DFT results

Calculations on Ni3PO4F3 (space group R3) with PBE+U yield a cell parameter a of 11.56 Å and a c lattice constant of 4.230 Å.